Simulation summary

DFT-PBEsol gives Sc3CuO6 in P-1, no. 2 a softest optical mode frequency at q = 0 (negative if unstable) of 146.7 cm-1.